| Formula | System | Functional | Remark | Result |
|---|---|---|---|---|
| Ru(0001), with a quarter layer of O in hcp hollows (2×2) | Cl atom (bonded to Mo, and to Ru of the surface; one of 2 alike) of intact adsorbed MoCl5, coverage 0.99 per nm² | RPBE ΔSCF on r2SCAN+rVV10 geometries | not checked against measurements; at best metastable, as a reacted form is lower | core-level Cl 2p3/2 binding-energy shift (relative to Cl bonded to H in gaseous HCl, after adding the adsorbate-free surface's work function) -4.16 eV |
| α-cristobalite SiO2(101) with 4.9 single silanols per nm² | Cl atom (bonded to Al; accepting an H bond from O; one of 2 alike) of intact adsorbed AlCl3, coverage 0.61 per nm² | HSE06 ΔSCF on r2SCAN+rVV10 geometries | not checked against measurements | core-level Cl 2p3/2 binding-energy shift (relative to Cl bonded to Al in gaseous AlCl3) -1.41 eV |